Calculated properties

With PBEsol0, we obtain for La$_3$Ag$_3$Bi$_4$ [I$\bar{4}$3d, no. 220] a computed smallest direct gap of 1.554 eV.